Simulation summary

Crystal; Symmetry; System; Method; Calculated band gap [eV]
PbSn2S3; #164; [1-100] axis strained uniaxially by -2.25%; HSEsol; 0.00
Mg6TiO8; Fm-3m; +1% uniaxial strain along [001]; HSE06; 5.53
Ta3Nb2W3; #71; -; HSE06; 0.00
Ti3Mo4; I4/mmm; at 10 GPa; r2SCAN+SOC; 0.00
CuGeF4; #15; 3 GPa; HSE06; 3.15
K2CdTiO4; #82; [001], [110] shear strain component = +3.38%; mBEEF; 3.74
Ge4SSe2Te; I-4m2; -; MGGAC; 0.00
Cs2Ca2PAs; I-4m2; -; DD-RSH-CAM; 2.56
Y2NiZnO6; R-3; on the lattice of Y2PdZnO6; r²SCAN; 1.45
CuAl2AsSe2; #119; -; r²SCAN; 1.15
Ga3Al2P2Sb3; I-4m2; -; B1WC; 1.00
UIrGe2; #71; -; LDA (VWN); 0.00
WMo5N3; #156; +3% biaxial strain in (0001), no Poisson relaxation; r2SCAN+SOC; 0.00
MnVSe3; P21/m; +1.5% biaxial strain in the (001) plane; r²SCAN; 0.00
Zn2CdHg2Se2Te3; #1; Cm configuration, 54% heteroatomic pairs; HSE06; 1.00
Si3C2Sn; #156; -; r2SCAN+SOC; 0.00